cleavage of the Si–O bond by HF in water for the Si(OSiH3)F2-OSiH3 cluster model of SiO2, 4 extra explicit H2O, [etchant] = 1 M, associative pathway by ωB97M-V/C-PCM//B3LYP-D4 (remark: this method missed its lab check; in ωB97M-V/SMD it lies below a neighboring minimum, so is no barrier from that side) => Gibbs free energy of TS3 (H transfer) relative to the separated reactants at 25 °C 46.8 kJ mol⁻¹
the aqueous cleavage of the Si-N bond of Si(NH2)2F-NHSiH3 (a cluster model of silicon nitride) by H2F3⁻, 3 further explicit waters, etchant at 1 mol/L, associative path by LC-ωPBE-D3(BJ)/SMD//B3LYP-D4 (remark: this method missed its lab check) => relative Gibbs energy of intermediate 3 (adduct, 25 °C, separated reactants = 0) -47.4 kJ mol⁻¹, Gibbs free energy of the fourth transition state (2 H transfers) relative to the separated reactants at 25 °C -38.4 kJ mol⁻¹, free energy of the adduct INT4 relative to the isolated reactants at 25 °C -60.0 kJ mol⁻¹, free energy at 25 °C of the 5th transition state, with 2 H transfers, taking the separated reactants as zero -37.3 kJ mol⁻¹, ΔG of the fifth intermediate (adduct) vs. separated reactants at 25 °C -80.8 kJ mol⁻¹, ΔG(isolated reactants → TS6) at 25 °C with the Si-N bond breaking in TS6 -33.0 kJ mol⁻¹
the gas-phase dissociation CH2NHMe → CH2=NH + CH3, parent molecule: methylaminomethyl radical by CCSD(T)//ωB97X-D3(BJ) (remark: not checked against measurements) => D_0 0.76 eV
amorphous InGaZnO4, O atom (bonded to 2 In and 2 Ga; 2.87 Å from the defect) at an O vacancy holding one H (charge -1; as H on metal; the missing O was bonded to 2 Ga and 1 Zn; nearest metals Zn at 1.6 Å, Ga at 1.8 Å, Ga at 1.9 Å, Zn at 3.2 Å and In at 3.3 Å) by HSE06 on r2SCAN geometries (remark: such values missed their lab check; a learned potential made the glass; it may ionize in a larger cell; metals trap two of the electrons, and in HSE06 such forms are almost never as stable as charge +1) => ¹⁷O quadrupolar coupling constant C_Q 3.29 MHz
the gas-phase reaction TiPh(OMe)3 → Ti(OMe)3 + Ph by r2SCAN-D4//PBE0-D3(BJ) (remark: not checked against measurements) => bond strength as the dissociation enthalpy at T = 298 K 278.0 kJ mol⁻¹
bare W(110), reaction Mo(C6H6)2 → C12H11Mo* + H* (by C-H scission) at a full inhibitor layer of aniline (bound by aniline → C6H6N* + ½ H2; 2.0 per nm²), less one molecule per cell,, 1.48 nm² cell by rev-vdW-DF2//r2SCAN+rVV10 (remark: not checked against measurements; a structure isn't fully relaxed) => adsorbed-product state energy with respect to the isolated reactants -4.35 eV
β-Si3N4 (space group P63/m), C on N's site next to P on Si's site, charge +1, spin 1/2, on the N site with 3 Si at a mean 1.73 Å, about Cs symmetry, nucleus: N with 3 Si at 1.73 to 1.75 Å, 2.82 Å from the atom with the most spin, mean of 2 alike by HSE => a_iso(¹⁴N) 7.45 MHz, ¹⁴N anisotropic hyperfine constant b (A∥ = a + 2b) 4.01 MHz, CQ(¹⁴N) -1.82 MHz, nuclear quadrupole coupling asymmetry η 0.03, spin density integrated over the atom's Voronoi cell 0.071 electrons, atomic s spin population ρs (PAW sphere) 0.003 electrons
hydroxylated α-Al2O3(0001) (15.3 bridging OH/nm²), band of the O-H stretch of OH bonded to two Al (the lower in wavenumber of 2 such; one mode per cell) at the reacting site after the step O-H* + O-HfCl3* → (O)2HfCl2* + HCl (earlier: HfCl4 binds at O-H and loses Cl as HCl), 1.4 nm² surface cell by r2SCAN+rVV10 (remark: not checked against measurements; the product may have lower forms) => IR intensity per cell from the dynamic dipole normal to the surface 15 km/mol